Formula & Space group & Case & Method & Result \\
\hline
Ba3PbSn4O12 & Pmm2 & - & GGA-PBEsol & calculated density 7.628 g/cc; avg. NN distance r_NN 2.193 Å; length of lattice vector a 5.824 Å; unit cell dimension b 8.219 Å; lattice parameter c 5.848 Å; Pb-site bond length averaged over the 12 nearest neighbours 2.907 Å \\
GaTe & - & two-dimensional structure, biaxial in-plane strain ε = -1.2% & GGA-PBE & calculated band gap E_g 1.49 eV \\
NbW5 & Cmmm & - & r2SCAN+SOC & DOS within ~0.2 eV of E_F 0.379 states/eV per atom \\
tetragonal PdSe & P42/m, #84 & -3% equibiaxial strain in (001) & GGA-PBE & DOS within ~0.4 eV of E_F 0.268 states/eV per atom; strain energy E_s 15.87 meV/atom; mean in-plane normal stress in the tension-positive convention -4.140 GPa \\